crystal, space group, case, method, remark, ²⁹Si isotropic hyperfine coupling constant [MHz], axial spin-dipolar term b of the ²⁹Si A-tensor (A∥ = a_iso + 2b) [MHz]
diamond cubic silicon, "Fd-3m, No. 227", "complex formed by substitutional Au and Cr in an interstitial position (Au_Si–Cr_i), charge 0, spin 3/2, about C3v symmetry, nucleus: Si with 4 Si at 2.36 Å, 6.07 Å from the atom with the most spin, mean of 6 alike", HSE06, may be spin-contaminated; sensitive to the k-mesh; the isotropic part lacks core polarization, 6.30, 1.05